V2MoS5Te (P3m1)
functional: N12
magnetic moment per atom: 0.2 μ_B/atom

Mn2SiMoC4 (P3m1)
functional: DFT (PBEsol)
magnetic moment per atom: 0.5 μ_B/atom

Fe3GaSi2 (P6/mmm), -0.8% biaxial strain in the (0001) plane
functional: DFT (LDA)
magnetic moment per atom: 0.0 μ_B/atom

In2Mn (P4/mmm)
functional: DFT (PBEsol)
magnetic moment per atom: 0.7 μ_B/atom

SnPtMn2 (F-43m)
functional: SCAN
remark: not the ground state
magnetic moment per atom: 2.1 μ_B/atom

VGdO4 (P4/nbm), -3% uniaxial strain parallel to [110]
functional: PBEsol+U
magnetic moment per atom: 1.2 μ_B/atom

SrEuSb2As2 (Pm)
functional: hybrid DFT (HSE06)
magnetic moment per atom: 1.1 μ_B/atom

Mn3Hg3Se4Te2 (P3m1)
functional: hybrid DFT (HSE06)
remark: not the ground state
magnetic moment per atom: 1.2 μ_B/atom

Mn2La2O3Te2 (I4/mmm), in the unit cell of La2Mn2O3Se2
functional: DFT (PBEsol)
magnetic moment per atom: 0.0 μ_B/atom

VPt3 (Fmmm)
functional: hybrid DFT (HSE06)
magnetic moment per atom: 0.3 μ_B/atom
experimental value: VPt3 (Cu3Au type, Pm-3m): saturation moment per atom 0.0253 μB (atomically ordered)

Cr2LaGe2C (P4/mmm)
functional: DFT (r2SCAN)
magnetic moment per atom: 0.6 μ_B/atom

hexagonal Mn3Ge (P63/mmc), -2.25% uniaxial strain along [0001], other dimensions held
functional: OFR2
magnetic moment per atom: 2.3 μ_B/atom
experimental value: unstrained Mn3Ge (D0_22, I4/mmm): saturation moment per atom 0.23 μB (298 K, composition Mn3.4Ge)

PdFeZr4 (P4/mmm)
functional: PBEsol+SOC
magnetic moment per atom: 0.1 μ_B/atom

AgEu4As (Cmmm)
functional: DFT (LDA)
magnetic moment per atom: 4.8 μ_B/atom

MnLiCsTe2 (I-4m2), +1.6% (001) biaxial strain, out-of-plane dimension fixed
functional: MS-B86bl
remark: not the ground state
magnetic moment per atom: 1.0 μ_B/atom

Co3CaB (Pm-3m)
functional: DFT (PBEsol)
magnetic moment per atom: 0.4 μ_B/atom

BaCoCu2O4 (P4/mmm), on the lattice of SrCoCu2O4
functional: optB86b-vdW
magnetic moment per atom: 0.2 μ_B/atom

MoTeS4 (P2/m), +2% (100) biaxial strain
functional: PBEsol+SOC
magnetic moment per atom: 0.3 μ_B/atom

Ta2IrCo3 (R-3m)
functional: WC
magnetic moment per atom: 0.3 μ_B/atom

Co6Ru2FeLa3 (C2/m)
functional: DFT (r2SCAN)
magnetic moment per atom: 0.9 μ_B/atom

Hf2VRu (P4/mmm)
functional: DFT (LDA)
remark: not the ground state
magnetic moment per atom: 0.0 μ_B/atom

Pd2CoCuAs2 (P-4m2)
functional: DFT (PBEsol)
magnetic moment per atom: 0.1 μ_B/atom

Ti2VHfS8 (P3m1)
functional: r²SCAN+rVV10
magnetic moment per atom: 0.1 μ_B/atom

WTi3O8 (Immm)
functional: HSE12
magnetic moment per atom: 0.2 μ_B/atom

Pt3CoFe2 (P2/m)
functional: HSE12s
magnetic moment per atom: 1.7 μ_B/atom

Co4RhTa (F-43m)
functional: DFT (PBEsol)
magnetic moment per atom: 0.9 μ_B/atom

Cr3Sr2As2O2 (I-4m2), pressure: 4 GPa
functional: DFT (r2SCAN)
magnetic moment per atom: 0.3 μ_B/atom

MnAs2 (Pnnm)
functional: DFT (PBEsol)
magnetic moment per atom: 0.3 μ_B/atom

NbRhCo4 (F-43m)
functional: DFT (LDA)
magnetic moment per atom: 0.6 μ_B/atom

MnTe (Cmc21), -1.2% (100) biaxial strain
functional: DFT (PBEsol)
magnetic moment per atom: 0.0 μ_B/atom

GaPtRhMn (F-43m), in the unit cell of MnRhPtAl
functional: DFT (PBEsol)
magnetic moment per atom: 1.1 μ_B/atom

SrMgCo2Si2 (P-3m1)
functional: r²SCAN+rVV10
magnetic moment per atom: 0.2 μ_B/atom